Computed values

PET-OMAD-S (machine-learned potential) run on ordered TaSi0.5Ge0.5 [Immm, #71] finished: lowest optical phonon at the zone centre (negative if imaginary) = -92.88 cm⁻¹
DFT-LDA run on ZnGeN2 [R3m] finished: lowest optical phonon at the zone centre (negative if imaginary) = 120.7 cm⁻¹